DFT results

Compound, Space group, Theory, Cell volume per atom [Å³/atom]
CaAlSiN3, Cc, r²SCANh, 12